monoclinic Sr<sub>4</sub>Bi<sub>2</sub>O<sub>9</sub> [P2<sub>1</sub>/c], La-on-Sr substitution (La<sub>Sr</sub>), 4e site (0.16, 0.0, 0.67), in equilibrium with the decomposition products of the host; r²SCAN with HSE06 band edges (remark: further charges may be stable); formation energy with Fermi level at valence band top (charge +1): -1.99 eV
CuAu-type InGaP<sub>2</sub>, P self-interstitial (P<sub>i</sub>); r²SCAN with HSE06 band edges; zero phonon line (electron capture at charge +1): 0.88 eV; relaxation energy (electron capture at charge +1): 0.95 eV
chalcostibite copper antimony disulphide, S self-interstitial (S<sub>i</sub>); HSE06 (remark: further charges may be stable); transition level above valence band (0/-2): 1.02 eV; transition level below conduction band (0/-2): 0.60 eV
triclinic AgCuF<sub>3</sub> [P-1]; r2SCAN; volume: 12.4 Å³/atom